DFT results

crystal & symmetry & case & theory & result \\
\hline
Al$_4$Sb$_3$As & P$\bar{4}$3m, no. 215 & chlorine substitutional on arsenic, ordered alloy & r2SCAN+rVV10 & chlorine Bader net charge at a total defect charge of +2 -0.91 e; chlorine Bader net charge at a total defect charge of 0 -0.95 e \\
β-Ga2O3 & C2/m & interstitial Cl & r²SCAN & chlorine Bader net charge at a total defect charge of +3 1.04 e; chlorine Bader net charge at a total defect charge of +2 0.51 e \\
Al2SbAs & P-4m2 & interstitial Cl, an ordered alloy & r2SCAN+rVV10 & chlorine Bader net charge at a total defect charge of +1 -0.76 e; chlorine Bader net charge at a total defect charge of -1 -1.06 e \\